Simulation summary

gallium(II) sulfide, freestanding sheet, lattice parameters set to GaSe values by r²SCAN -> ionization potential 6.2 eV
rhombohedral Cr<sub>3</sub>Si<sub>4</sub>V (space group R3), +2.4% biaxial strain parallel to (0001) by PBEsol -> lattice parameter a 6.616 Å, c-axis length 7.859 Å, density 5.338 g cm⁻³, mean nearest-neighbor separation 2.331 Å, shortest Si nearest-neighbour distance 2.320 Å, distance from Si to its farthest first-shell neighbor 2.938 Å
monoclinic GeN<sub>4</sub>Si<sub>2</sub> (space group P2<sub>1</sub>/m), strained +1.5% in shear between [010] and [100] by PBE -> hole conductivity effective mass (directional harmonic mean) 1.162 m_e, strain energy per atom 0.645 meV atom⁻¹, shear component of the stress tensor 1.223 GPa
Sn2GeSiO8 (space group I-4), -0.8% biaxial strain in the (110) plane by PBEsol -> c-axis length 10.61 Å, density 6.447 g cm⁻³, mean nearest-neighbor separation 1.784 Å, shortest Sn nearest-neighbour distance 2.060 Å, distance from Sn to its farthest first-shell neighbor 2.248 Å, relative change in the (110) interplanar spacing 0.800 %
hexagonal HfZr (space group P-6m2), +2% biaxial strain in (0001), no Poisson relaxation by PBEsol -> DOS near E<sub>F</sub> (about ±0.2 eV) 0.909 states/eV per atom, Fermi velocity averaged over the Fermi surface 3.100 10⁵ m/s, strain energy per atom 12.38 meV atom⁻¹, mean in-plane stress (negative in compression) 4.415 GPa
GaAlN2 (space group Cm) by PBEsol+D3(BJ) -> electron band mass 0.25 m_e
HfNbO4 (space group No. 115) by AM05 -> calculated VBM–CBM gap 0.0 eV
Cd<sub>4</sub>S<sub>2</sub>SeTe, freestanding sheet by HSE06 (remark: doubtful: the step to a band edge, which was taken from another method's bands, may not hold here) -> work function 4.4 eV
WMoO4 (space group P-6m2) by PBEsol -> calculated min. direct gap 1.285 eV
orthorhombic Si<sub>2</sub>TiZr (space group Pmn2<sub>1</sub>) by PET-OMAD-S (machine-learned potential) -> VRH shear modulus G 93.06 GPa, polycrystalline Young's modulus (Hill) 229.0 GPa, Poisson's ratio (Hill) 0.230, longitudinal sound velocity v<sub>l</sub> (polycrystalline) 7.218 km s⁻¹, transverse sound velocity v<sub>t</sub> of the polycrystalline aggregate 4.273 km s⁻¹, θ<sub>D</sub> from the mean sound velocity 560.3 K
GaInS<sub>2</sub>, freestanding sheet by PBE+D3(BJ) (remark: doubtful) -> ionization potential 6.7 eV
Ta2O5 (space group Cmmm), +1.6% biaxial strain in the (001) plane by LDA -> distance from O to its farthest first-shell neighbor 2.214 Å, relative change in the (001) interplanar spacing -0.176 %
orthorhombic Si<sub>8</sub>TaW<sub>3</sub> (space group Cmmm) by PET-OMAD-S (machine-learned potential) -> bulk elastic modulus 205 GPa
rhombohedral HgTe<sub>2</sub>Zn (space group R3m), +1.2% biaxial strain parallel to (0001) by PBEsol -> relative change in the (0001) interplanar spacing -0.870 %
tetragonal MgO<sub>4</sub>Zn<sub>3</sub> (space group I-42m), -3% biaxial strain parallel to (100) by rigid-ion Morse (force field) -> lowest optical-branch frequency at the BZ center (negative for an imaginary mode) 170.5 cm⁻¹
monoclinic AlGa<sub>6</sub>InN<sub>8</sub> (space group Cm) by PBEsol -> lattice parameter a 21.69 Å, b 3.211 Å, c-axis length 5.574 Å, density 5.949 g cm⁻³, mean nearest-neighbor separation 1.942 Å, β angle of the conventional unit cell 104.9 degrees